- O2Zr (#62), temperature: 600: Boltzmann equation in PET-MAD, on a structure that the potential relaxed and DFT didn't share of the lattice thermal conductivity that is tunnelling between modes at 600 K by the Boltzmann equation in a learned potential 11 %, share of the heat-carrying phonons' scattering that is by four-phonon collisions at 600 K by the Boltzmann equation in a learned potential 9 %, free path beyond which half of the heat is carried at 600 K by the Boltzmann equation in a learned potential 11.1 nm
- zircon-type O4PY, temperature: 600: Boltzmann equation in PET-MAD, on a structure that the potential relaxed and DFT didn't share of the lattice thermal conductivity that is tunnelling between modes at 600 K by the Boltzmann equation in a learned potential 6 %, share of the heat-carrying phonons' scattering that is by four-phonon collisions at 600 K by the Boltzmann equation in a learned potential 12 %, free path beyond which half of the heat is carried at 600 K by the Boltzmann equation in a learned potential 18.1 nm